Calculated properties

Calculations on InSnSe (space group R-3m) (orbitals: In Se Sn) with r2SCAN+rVV10 yield a share of In s in the states at a free layer's Fermi level of 16 %, a share of In p in the states at a free layer's Fermi level of 6 %, a share of Se s in the states at a free layer's Fermi level of 4 %, a share of Se p in the states at a free layer's Fermi level of 12 %, a share of Sn s in the states at a free layer's Fermi level of 0.00 % and a share of Sn p in the states at a free layer's Fermi level of 60 %.